DFT results

At the DFT (PBEsol) level, Ru substituting for Fe (site 8 of 8) in Fe8Co5Ni3 (P4mm) (6.25% Ru) shows a D(E) averaged from about 0.4 eV below to about 0.4 eV above E_F of 1.104 states/eV per atom, a spin polarization near the Fermi level of -62.91 %, a net μ_spin per cell of 63.67 μ_B and a maximum spin magnetic moment on a single atom of 2.871 μ_B.

According to r2SCAN meta-GGA, a neutral In vacancy (site 1 of 2) in Pd12In3Sn (P4/mmm) (32-atom cell) has a D(E) averaged from about 0.4 eV below to about 0.4 eV above E_F of 0.750 states/eV per atom.

According to HSE06 hybrid DFT, SrZn2Al6 (P4/mmm) has a D(E) averaged from about 0.4 eV below to about 0.4 eV above E_F of 0.350 states/eV per atom.

According to r2SCAN meta-GGA, Cd substituting for Hg in HgGeSe (P3m1) (1 in 9) has a D(E) averaged from about 0.4 eV below to about 0.4 eV above E_F of 0.079 states/eV per atom.